Computed values

We ran hybrid DFT (HSE06) on a Ga-for-Si substitution neighboring interstitial H in α-quartz silicon(IV) oxide (space group P3_221) (spin magnetic moments of 0 and 1 μB in charge states 0 and -1, respectively) (remark: it has rearranged away from the named sites; one charge is never the lowest (negative U); one vibration describes it poorly; such values missed their lab check) and found that its dimensionless Huang–Rhys coupling constant S for the defect relaxing in charge state 0 from its charge -1 geometry is 75, its effective phonon energy at charge 0, 0/-1 configuration coordinate is 33 meV, its effective phonon energy at charge -1, 0/-1 configuration coordinate is 32 meV and its free-to-bound emission linewidth at 0 K (hole capture in charge state -1) is 0.59 eV. When a C-for-O substitution in monoclinic hafnium(IV) oxide (space group P2_1/c) (O site, CN = 4 (Hf), d_avg = 2.20 Å, M = 0 μB (q = 0), 1 μB (q = -1)) is calculated with DD-r2SCAN (remark: one charge is never the lowest (negative U); a lower electronic state was found; one vibration describes it poorly; from an extrapolated curve; such values missed their lab check), the dimensionless Huang–Rhys coupling constant S for the defect relaxing in charge state -1 from its charge 0 geometry is 110.